First-principles data

crystal	space group	case	theory	remark	result
(100)-oriented ordered Mg0.5Zn0.5Se surface	Pmn21	6.1 Å thin film	HSEsol	-	computed energy band gap 3.25 eV
Y8CoIr3Pd2	Pm	-	vdW-DF-C09	doubtful: it includes the strain energy of another functional's geometry	ΔHf -0.69 eV atom⁻¹
D019 Ti3In	P63/mmc	Y substituting for In, 1 in 6	DFT (r2SCAN)	-	a-axis lattice constant 5.955 angstrom; c lattice constant 4.794 angstrom; mean distance between the dopant and its 12 nearest neighbours 3.018 angstrom; change in cell volume per atom 2.236 %
hexagonal tantalum heminitride	P-31m	barium substitutional on tantalum, 1 of 18 replaced	rev-vdW-DF2	-	density of states within about 0.4 eV of the Fermi energy 0.364 states/eV per atom
Nb3B4	C2/m	sodium substitutional on niobium (12-fold site), 1 of 15 replaced	PBEsol+DMFT	-	maximum long-time d-shell magnetic moment in the paramagnetic phase 0.067 μ_B; largest equal-time local magnetic moment of any d shell 1.685 μ_B
(010)-oriented Ni7Zn3 surface	C2/m	5.4 Å thin film	HISS	doubtful: the cells may be in different spin or electronic states, so their differences needn't come from the stated change	density of states within about 0.2 eV of the Fermi energy 0.213 states/eV per atom; spin polarization around the Fermi energy -5.92 %; maximum atom-resolved spin moment 1.001 μ_B
Sc5CSe4	I4/m	-	HSE03	-	density of states within about 0.4 eV of the Fermi energy 0.413 states/eV per atom
Li3SbO4 (lithium orthoantimonate)	P2/c	(010)-oriented surface, 12.2 Å thin film	hybrid DFT (HSE06)	-	VBM depth below vacuum 7.41 eV
BaCaCdAs2	Cmc21	(110) surface, 8.6 Å film	r²SCAN+D3(BJ)-ATM	-	surface formation energy 0.99 J/m2
Ir2CoAl4	R-3m	-	DFT (r2SCAN)	-	ΔHf -0.79 eV atom⁻¹
(100)-oriented Ag5Cu2 surface	C2/m	9.5 Å thin film	DFT-LDA	-	density of states within about 0.2 eV of the Fermi energy 0.297 states/eV per atom
V2W	-	thin (10-10)-oriented layer, ≈11-Å-thick layer, film plane {211} in the underlying cubic frame, outermost V exchanged for Cr	MS-PBEl	-	vacuum work function 4.16 eV
Pd2Te3	R-3c	bromine substitutional on tellurium, 1 of 18 replaced	optB88-vdW	-	density of states within about 0.4 eV of the Fermi energy 0.530 states/eV per atom
wurtz-stannite Cu2FeSiS4	-	germanium substitutional on silicon, 1 of 4 replaced	DFT (r2SCAN)	-	a-axis lattice constant 7.410 angstrom; b-axis lattice constant 6.361 angstrom; c lattice constant 6.120 angstrom; mean distance between the dopant and its 4 nearest neighbours 2.249 angstrom; change in cell volume per atom 0.819 %
MgZn4S4Te	R3m	-	OFR2	-	me* 0.17 m₀
rock-salt NbC	Fm-3m	Ag substituting for Nb, 1 in 16	DFT (r2SCAN)	-	density of states within about 0.4 eV of the Fermi energy 0.398 states/eV per atom
Y2TaPt9	P4/mmm	Gd substituting for Y, 1 in 4	SevenNet-l3i5 (machine-learned potential)	-	substitution energy E_sub 0.11 eV
LaRhNiSi2	I-4m2	-	DFT-LDA	doubtful: it includes the strain energy of another functional's geometry	ΔHf -0.90 eV atom⁻¹
AgIn8	I4/mmm	-	GAM	-	density of states within about 0.2 eV of the Fermi energy 0.440 states/eV per atom
(010)-oriented Sc3TaNb2C6 surface	C2/m	9.5 Å thin film	hybrid DFT (HSE06)	-	computed energy band gap 0.00 eV
(11-20)-oriented Cd4HgSTe4 surface	R3m	9.0 Å thin film	HISS	-	computed energy band gap 2.21 eV
(100)-oriented Ru3Ga2Al surface	Cmmm	6.3 Å thin film	r²SCAN+SOC	doubtful: it includes the strain energy of another functional's geometry	surface formation energy 2.05 J/m2
(100)-oriented ordered ZnSe0.4Te0.6 surface	Imm2	4.2 Å thin film	DFT-LDA	doubtful: it includes the strain energy of another functional's geometry	surface formation energy 0.45 J/m2
MgIn5Se8	I-4m2	neutral carbon interstitial, calculated in a cell of 28 atoms	hybrid DFT (HSE06)	-	density of states within about 0.4 eV of the Fermi energy 0.073 states/eV per atom